According to r2SCAN meta-GGA, a (100)-oriented surface of Ge (germanium) in P4_32_12 (terminated by Ge over Ge, Ge and Ge, from the bulk band edges) has a VBM depth below vacuum of 4.87 eV. In the lab, Ge (phase not stated) shows an ionisation energy of 4.8 eV (photothreshold).

According to HSE06 hybrid DFT, the (100) surface of Ca2Al2SiO7 in P21 (ending in half a plane of Ca over Ca, from the bulk band edges) has a VBM depth below vacuum of 4.45 eV.

At the r2SCAN meta-GGA level, the AgBi3O2(PO4)2 (001) surface in P1 (terminated by Ag over O, from the bulk band edges) shows a VBM depth below vacuum of 5.40 eV.

At the HSE06 hybrid DFT level, the (011) surface of KPO3NH3 in P21/c (ending in O over OH, from the bulk band edges) shows a VBM depth below vacuum of 6.98 eV.

At the HSE06 hybrid DFT level, the pyrochlore yttrium hafnate (211) surface (terminated by a half-occupied layer of YHfO over O, from the bulk band edges) shows a VBM depth below vacuum of 5.85 eV.

At the HSE06 hybrid DFT level, the Si2BP (112) surface in I-42d (terminated by Si over Si and BP, from the bulk band edges) shows a VBM depth below vacuum of 5.66 eV.

At the r2SCAN meta-GGA level, the (011) surface of parakeldyshite (Na2ZrSi2O7) in P-1 (ending in Na over O, from the bulk band edges) shows a VBM depth below vacuum of 6.38 eV.

According to HSE06 hybrid DFT, the (100) surface of GeVO4 in I41md (ending in O over GeVO2, from the bulk band edges) has a VBM depth below vacuum of 7.84 eV.

According to r2SCAN meta-GGA, a (121)-oriented surface of SrAu2O4 (strontium gold oxide) in I4_1/a (terminated by O over O and Sr, from the bulk band edges) has a VBM depth below vacuum of 5.88 eV.

According to r2SCAN meta-GGA, the CaSi2B2O8 (001) surface in P-1 (terminated by O over 2 O, from the bulk band edges) has a VBM depth below vacuum of 8.21 eV.

At the HSE06 hybrid DFT level, a (101)-oriented surface of AgPtGaO4 (silver platinum gallium oxide) in Imma (terminated by Ga over Ag, from the bulk band edges) shows a VBM depth below vacuum of 5.87 eV.

At the HSE06 hybrid DFT level, the SrFe2OS2 (011) surface in Pmmn (terminated by FeS2 over Sr, from the bulk band edges) shows a VBM depth below vacuum of 5.11 eV.

According to HSE06 hybrid DFT, a (101)-oriented surface of Sr3In2O6 (strontium indium oxide) in I4/mmm (terminated by InO over O, from the bulk band edges) has a VBM depth below vacuum of 4.95 eV.

At the r2SCAN meta-GGA level, the (001) surface of K2NaTlO3 in P21/c (ending in O over 2 K, from the bulk band edges) shows a VBM depth below vacuum of 4.79 eV.

According to r2SCAN+rVV10, a (101)-oriented surface of AgCuIn2Te4 (silver copper indium telluride) in I-4 (terminated by Te over In and Te, from the bulk band edges) has a VBM depth below vacuum of 5.05 eV.

According to r2SCAN meta-GGA, a (001)-oriented surface of PdSO4 (palladium sulfate) in C2/c (terminated by a half-occupied layer of Pd over O, from the bulk band edges) has a VBM depth below vacuum of 7.38 eV.

According to r2SCAN+rVV10, the (010) surface of KSbS2 in C2/c (ending in K over Sb, from the bulk band edges) has a VBM depth below vacuum of 4.20 eV.

At the HSE06 hybrid DFT level, the (011) surface of Rb2PdSe2 in Immm (ending in Rb over Se, from the bulk band edges) shows a VBM depth below vacuum of 3.73 eV.

According to HSE06 hybrid DFT, the cristobalite silica (101) surface in P4_12_12 (terminated by O over SiO, from the bulk band edges) has a VBM depth below vacuum of 8.61 eV. Measurements on SiO2 (amorphous) find an ionisation energy of 9.4 eV.

At the HSE06 hybrid DFT level, a (100)-oriented surface of PbTi3O7 (lead titanium oxide) in P2_1/m (terminated by a half-occupied layer of Pb over O, from the bulk band edges) shows a VBM depth below vacuum of 6.00 eV.

At the HSE06 hybrid DFT level, the (201) surface of CaGe2O5 in Pbam (ending in O over CaGe2O2, from the bulk band edges) shows a VBM depth below vacuum of 8.35 eV.

At the r2SCAN meta-GGA level, a (11-20)-oriented surface of SrBiO3 (strontium bismuth oxide) in R3 (terminated by O over 2 O, from the bulk band edges) shows a VBM depth below vacuum of 5.27 eV.

According to HSE06 hybrid DFT, the Sr2Ca2As2O (001) surface in I4/mmm (terminated by Sr over As, from the bulk band edges) has a VBM depth below vacuum of 3.29 eV.

According to r2SCAN meta-GGA, the 3R-copper indium oxide (01-15) surface (terminated by a half-occupied layer of Cu over InO2, from the bulk band edges) has a VBM depth below vacuum of 4.76 eV.

According to HSE06 hybrid DFT, the SrZn(CO3)2 (01-12) surface in R-3 (terminated by a half-occupied layer of O over C, O, a half-occupied layer of O and SrZn, from the bulk band edges) has a VBM depth below vacuum of 8.13 eV.

At the r2SCAN meta-GGA level, a (01-12)-oriented surface of CaZrO3 (calcium zirconate) in R-3 (terminated by O over O and Ca, from the bulk band edges) shows a VBM depth below vacuum of 5.84 eV.

According to r2SCAN meta-GGA, the (101) surface of Ta2Co2AlSb in I-42d (ending in TaSb over Co and TaAl, from the bulk band edges) has a VBM depth below vacuum of 4.69 eV.

According to r2SCAN meta-GGA, the ordered BeGeAs0.5P1.5 (11-1) surface in C2 (terminated by P over BeGe, from the bulk band edges) has a VBM depth below vacuum of 5.48 eV.

At the HSE06 hybrid DFT level, the BaZn3(BO3)2F2 (01-12) surface in P-3 (terminated by ZnO2F over O, from the bulk band edges) shows a VBM depth below vacuum of 7.92 eV.

At the HSE06 hybrid DFT level, the wurtzite aluminum antimonide (11-20) surface (terminated by AlSb over AlSb, from the bulk band edges) shows a VBM depth below vacuum of 5.04 eV. Experiment gives AlSb (phase not stated) an ionisation energy of 5.22 eV (photothreshold).

According to r2SCAN meta-GGA, a (111)-oriented surface of Ba4InNbO8 (barium indium niobium oxide) in Cmmm (terminated by O over 2 Ba, from the bulk band edges) has a VBM depth below vacuum of 4.00 eV.

According to HSE06 hybrid DFT, the (010) surface of Ba2ZnSb2 in Ibam (ending in Ba over Sb, from the bulk band edges) has a VBM depth below vacuum of 3.10 eV.